DFT results

[SevenNet-l3i5+D3(BJ) (machine-learned potential)] CSi3O8 (#5): formation energy = -2.30 eV/atom